Calculated properties

| Formula | Case | Theory | e²qQ/h for ⁶⁹Ga [MHz] | Voronoi spin population of the atom [electrons] |
|---|---|---|---|---|
| hexagonal GaN | substitutional Sr on the Ga site, charge 0, spin 1/2, about Cs symmetry, nucleus: Ga with 4 N at 1.93 to 1.95 Å, 3.29 Å from the atom with the most spin | DD-PBE0 on HSE06 geometries | -4.39 | -0.002 |